crystal & space group & case & theory & remark & result \\
\hline
beta-Si$_3$N$_4$ & - & Pt$_{Si}$ defect, off-centre Pt configuration, q = -4, n$_{def}$ = 1 × 10^20 cm^-3, phonon–electron scattering omitted, directional avg. & r2SCAN + T-matrix and Boltzmann transport & this method missed its lab check on dopants that give free carriers; this method makes the pure crystal's conductivity far too high & κ$_{lat}$ at 300 K with the defects modeled as pure mass disorder 66.5 W m⁻¹ K⁻¹ \\
amorphous indium gallium zinc oxide with an atomic ratio of In:Ga:Zn = 2:1:3 & - & O atom (bonded to 3 In and 1 Zn; 3.61 Å from the defect) at interstitial H (charge +1; as a hydroxyl; nearest metals Zn at 2.5 Å, In at 2.7 Å, In at 2.7 Å, In at 2.7 Å and Zn at 2.9 Å) & DFT (r2SCAN) & not checked against measurements; a learned potential made the glass; includes a lasting rearrangement of the glass; without the cell's charged background, about 0.2 eV higher per unit of positive charge; with the core hole its sign may differ & initial-state O 1s core-level binding energy shift relative to the O average in the defect-free film 0.30 eV; initial-state O 1s core-level shift (CLS) from the same atom's binding energy in the pristine structure 0.11 eV \\
reaction cyclo[CCCHCHCH]* → CCHCHCHC* on Mo(110) precovered with 10.7 O per nm² & - & surface cell area 1.12 nm² & harmonic transition-state theory on optB88-vdW//rev-vdW-DF2 & the same calculation in rev-vdW-DF2 missed its lab check on clean surfaces' barriers; the layer rearranges into a higher form than its reference, and a lower one may exist; the layer has a lower arrangement that the search missed; the barrier may be far too high, as the path may not begin at the reactant's lowest pose & decadic logarithm of the backward rate coefficient in s⁻¹ at 300 °C 3.3 \\
Si–N bond cleavage in Si(NH$_2$)$_3$-NHBH$_2$ (a cluster model of SiBN) by HF$_2$⁻ in aqueous solution & - & associative pathway, 3 additional explicit waters, etchant concentration 1 mol/L & LC-ωPBE-D3(BJ)/SMD//B3LYP-D4 & this method missed its lab check & Gibbs energy ΔG of the post-reactive complex relative to the reactants at infinite separation (25 °C) -44.7 kJ mol⁻¹ \\
amorphous Al2O3 with 7.2 OH per nm² & - & reaction [C5H7O2]* + MoCl5 → Cl* + [C5H7O2]MoCl4* at a full inhibitor layer of acetylacetone (enol) (bound by Hacac + OH* → C5H7O2* + H2O; 3.6 per nm²), less one molecule per cell,, 1.11 nm² cell, gas at 10 Pa & transition-state theory on rev-vdW-DF2//r2SCAN+rVV10 & not checked against measurements; an unconfirmed saddle; one patch of a glass that a learned potential made; the product can fall back, so it assumes a further step that takes 1 s; the slab has a lower form; with estimated vibrations & log10(r$_{net}$ / s⁻¹) per site at 250 °C, competing reactions neglected -16.9; log10(r$_{net}$ / s⁻¹) per site at 400 °C, competing reactions neglected -16.6; log10(r$_{net}$ / s⁻¹) per site at 550 °C, competing reactions neglected -16.4 \\
gaseous SnMe3(SiCl3) & - & name: trimethyl(trichlorosilyl)tin & binary-encounter-Bethe (BEB) theory on Hartree-Fock orbitals with an ωB97M-V threshold & not checked against measurements & 10 eV total electron ionisation (EI) cross-section 0.113 Å²; 12 eV total electron ionisation (EI) cross-section 0.715 Å²; 15 eV total electron ionisation (EI) cross-section 2.85 Å²; 20 eV total electron ionisation (EI) cross-section 8.76 Å²; 30 eV total electron ionisation (EI) cross-section 16.8 Å²; 50 eV total electron ionisation (EI) cross-section 23.1 Å² \\
hexagonal Co$_6$ZrGe$_6$ & P6/mmm & after r2SCAN structural relaxation & DFT (r2SCAN) & - & average Fermi velocity 3.76 ×10⁵ m/s \\
the gas-phase dissociative ionization e⁻ + Ti(vinyl)Cl3 → TiCl3 + C2H3⁺ + 2 e⁻ & - & - & r2SCAN-D4//ωB97X-D3(BJ) & not checked against measurements & thermochemical reaction threshold ΔE(0 K) 11.37 eV \\
hexagonal GaN & P6$_3$mc & B4 phase, fixed isotropic pressure 4 GPa, tensile axis [2$\bar{1}$$\bar{1}$0], all other stresses relaxed, hydrostatic state as the reference for stress and strain & DFT (r2SCAN) & - & smallest gallium–nitrogen separation at maximum stress between atoms that were neighbours at zero strain 1.93 angstrom; maximum Ga–N bond length at peak stress (bonds as defined in the unstrained crystal) 2.11 angstrom \\
gaseous Al(Si(OSiH3)3)(CH3)2 & - & - & ωB97X-D3(BJ) & - & dipole moment 1.64 D \\
am-InGaZnO$_4$ & - & O atom (bonded to 1 In and 3 Zn at 2.01 to 2.30 Å), defect-free, melt-quenched sample 7 & LAK on r2SCAN geometries & such values missed their lab check; a learned potential made the glass & ¹⁷O quadrupole coupling C_Q (eQV_zz/h) 2.73 MHz \\
LaCu2 & P6/mmm & r2SCAN structure & r2SCAN + SOC + Boltzmann transport with a constant mean free path & the same calculation in r2SCAN missed its lab check; the mean Hall coefficient's sign depends on the scattering that is assumed & weak-field ordinary Hall coefficient at 295 K with the magnetic field along the a axis 0.286 ×10⁻¹⁰ m³/C; ordinary weak-field Hall coefficient at 295 K with the field along the c axis (negative for electron-like carriers) 0.015 ×10⁻¹⁰ m³/C; directionally averaged low-field Hall coefficient R$_0$ at T = 295 K 0.195 ×10⁻¹⁰ m³/C \\
Si(111) with a monolayer of H (one on each outermost Si atom) & - & etch step (*Si)3SiH + I(g) → (*Si)3Si• + HI(g) (I• taking H), 1.15 nm² surface cell & r2SCAN+rVV10 & the saddle may be that of another motion & I-H distance at the transition state (a bond that the reaction forms) 1.62 Å; scissile Si–H bond length in the transition structure 3.05 angstrom; TS imaginary frequency (lower bound) 203 cm^-1 \\
Ruddlesden–Popper (RP) compound Sr$_2$TiO$_4$ & - & (001)-oriented film, in-plane lattice constants fixed to those of SrVO$_3$, space group I4/mmm & HSE06 on r2SCAN+rVV10 geometries & not checked against measurements & computed band gap 3.6 eV \\
vacuum-separated HfO$_2$ (100) slab containing 6 cation layers and constructed from the monoclinic structure (space group P21/c) & - & peroxo groups on both surfaces from 1 additional O per 27 Å² on each & HSE06 on r2SCAN+rVV10 geometries & not checked against measurements & surface formation energy (mean of both faces, relative to the crystal and free O2 at 0 K) 2.2 J m⁻²; formation energy relative to monoclinic P21/c bulk and gas-phase O$_2$ at 0 K 622.9 meV per cation; reaction energy per O added to the bare film as a peroxide from O$_2$ (negative if favourable) 0.644 eV; absolute electrostatic potential energy difference between the vacuum regions on either side of the slab 0.96 eV; ionization energy shift with respect to the bare film (referenced to the bulk band edge, average of both faces) 0.71 eV \\
aqueous half-reaction [Pt(OH)4(H2O)2] + 2 e⁻ ⇌ [Pt(OH)4]²⁻ + 2 H2O & - & - & DLPNO-CCSD(T)/CBS//B3LYP-D4 plus ωB97M-V/SMD solvation with no outer waters and a literature proton hydration energy & the same calculation in ωB97M-V/SMD missed its lab check; the method's mean absolute error on like measurements is 0.29 V & standard reduction potential vs. SHE 0.36 V \\